Simulation summary

Compound, System, Method, Remark, Shear domain wall width (Frenkel-Kontorova model) [nm]
α-In2Se3 bilayer whose upper layer (4-fold side up) shifts laterally from BaCcB to CbAaC over an AbBcA lower layer (4-fold side down), "εxx = εyy = +4%, atomic planes listed from the bottom, A/B/C for anions and a/b/c for cations", r2SCAN+rVV10, this method missed its lab check, 2.82
antiparallel bilayer SnSe2 sliding from AbC AcB to AbC BaC stacking, "out-of-plane pressure of 1 GPa, stacking labeled bottom to top, anions in uppercase", rev-vdW-DF2, the same calculation in r2SCAN+rVV10 missed its lab check; sensitive to the choice of valence shells, 2.45
R-stacked bilayer WS2 sliding from the AbA BcB to the AbA CaC configuration, "εxx = εyy = -2%, atomic planes listed from the bottom, A/B/C for anions and a/b/c for cations", LDA, the same calculation in r2SCAN+rVV10 missed its lab check, 4.29
an antiparallel bilayer of PtSe2 sliding from AbC AcB to AbC BaC stacking, "under a vertical pressure of 2 GPa, sites lettered from the bottom, anions in capitals", r2SCAN+rVV10, this method missed its lab check, 2.35
0°-aligned BN bilayer undergoing interlayer slip from Ab-Bc to Ab-Ca stacking, "out-of-plane pressure of 1 GPa, stacking labeled bottom to top, anions in uppercase", rev-vdW-DF2, the same calculation in r2SCAN+rVV10 missed its lab check; sensitive to the choice of valence shells, 6.08
a parallel bilayer of H-MoTe2 sliding from AbA BcB to AbA CaC stacking, "under a vertical pressure of 1 GPa, sites lettered from the bottom, anions in capitals", optB86b-vdW, the same calculation in r2SCAN+rVV10 missed its lab check; sensitive to the choice of valence shells, 2.74
an antiparallel bilayer of HfS2 sliding from AbC AcB to AbC BaC stacking, "at -4% biaxial strain, sites lettered from the bottom, anions in capitals", optB86b-vdW, the same calculation in r2SCAN+rVV10 missed its lab check; sensitive to the choice of valence shells, 4.94
antiparallel bilayer ZrSe2 sliding from AbC AcB to AbC BaC stacking, "εxx = εyy = +2%, atomic planes listed from the bottom, A/B/C for anions and a/b/c for cations", r2SCAN+rVV10, this method missed its lab check, 4.49
a parallel bilayer of WSe2 sliding from AbA BcB to AbA CaC stacking, "under a vertical pressure of 0.5 GPa, sites lettered from the bottom, anions in capitals", rev-vdW-DF2, the same calculation in r2SCAN+rVV10 missed its lab check; sensitive to the choice of valence shells, 3.71
an antiparallel bilayer of PtS2 sliding from AbC AcB to AbC BaC stacking, "sites lettered from the bottom, anions in capitals", LDA, the same calculation in r2SCAN+rVV10 missed its lab check, 2.73
a parallel bilayer of MoS2 sliding from AbA BcB to AbA CaC stacking, "at +1% biaxial strain, sites lettered from the bottom, anions in capitals", r2SCAN+rVV10, this method missed its lab check, 3.97
antiparallel bilayer HfSe2 sliding from AbC AcB to AbC BaC stacking, "εxx = εyy = +2%, atomic planes listed from the bottom, A/B/C for anions and a/b/c for cations", LDA, the same calculation in r2SCAN+rVV10 missed its lab check, 4.49